First-principles data

At the rev-vdW-DF2//r2SCAN+rVV10 level, a neutral N atom on Si's site in clean Si(001)-2×1, strained by +3.0% in its plane (2.51 nm² cell) (remark: r2SCAN+rVV10 missed its lab check; a bare dimer is flat rather than buckled in some state; a structure isn't fully relaxed; includes a rearrangement of the surface; on this stretched face a flat dimer may be lower) shows an E$_{seg}$(9→1), top layer, negative = favourable of -2.29 eV, an E(layer 4, between dimer rows) − E(layer 9) of 0.03 eV and an E$_{seg}$(9→4), site below a dimer row, negative = favourable of -1.75 eV.
At the rev-vdW-DF2//r2SCAN+rVV10 level, a neutral N atom on Ge's site in bare Ge(001)-2×1 surface (lateral cell area of 1.28 nm²) (remark: r2SCAN+rVV10 missed its lab check) shows an E$_{seg}$(9→1), top layer, negative = favourable of -1.57 eV, an E$_{seg}$(9→2), negative = favourable of -0.93 eV, an E$_{seg}$, 9th → 3rd layer, under a dimer row (negative if favorable) of -1.14 eV, an E(layer 4, between dimer rows) − E(layer 9) of 0.04 eV, an E$_{seg}$(9→4), site below a dimer row, negative = favourable of -0.81 eV and a segregation energy from layer 9 to layer 6, negative if favorable of -0.12 eV.